| formula | space group | functional | first-step gravimetric N<sub>2</sub> capacity [%] |
|---|---|---|---|
| GdAu<sub>2</sub>Ge<sub>2</sub> | I4/mmm, no. 139 | r²SCAN | 0.7 |